CuAg2NTe4 (space group I-42m)
functional: DFT-PBEsol
electronic density of states near the Fermi level (within about 0.4 eV): 0.606 states/eV per atom
total-energy difference E − E(ordered I-4): 49.23 meV atom⁻¹

Sc3SnP2 (space group P63/mmc)
functional: rMS-RPBEl
electronic density of states near the Fermi level (within about 0.4 eV): 0.268 states/eV per atom

Fe8PtCo2 (space group C2/m)
functional: optPBE-vdW
electronic density of states near the Fermi level (within about 0.4 eV): 0.752 states/eV per atom
spin polarization near the Fermi level: -42.91 %
largest atomic spin magnetic moment: 2.705 μB

SrPd4O8 (space group R-3m)
functional: DFT (LDA)
electronic density of states near the Fermi level (within about 0.4 eV): 0.798 states/eV per atom